DFT results

* SnSi₇C₂Ge₆ (Imm2), neutral oxygen interstitial defect, 32 atoms/cell: DFT-r2SCAN largest shift of a host atom 0.472 Å